## monoclinic Al₂Pd₂Sc (space group No. 12)
DFT-r2SCAN results
formation energy: -0.81 eV/atom